formula, space group, functional, mean spins with what they induce (Cr) [μB]
Na₃Cr₃GeO₈, R3̄m, r²SCAN+U, 3